We ran HSE06 on an O vacancy with added NH near the a-HfO₂/a-SiO₂ interface (depth in a-HfO₂ = 0.3 Å, relative to interface 1) (remark: one site in one model; a metastable level; includes a wider rearrangement of the stack; this method missed its lab check) and found that its E(-1/-2) − EV, with EV of amorphous HfO₂ is 3.89 eV.